{"compound": "atomic H adlayer on the Al-terminated Al3Ti(110) surface", "system": "10.0 × 10¹⁴ H atoms/cm²", "method": "rev-vdW-DF2", "remark": "this method missed its lab check on pure metals", "average adsorption energy per H atom with respect to ½ H2(g), negative for exothermic adsorption [eV]": -0.10}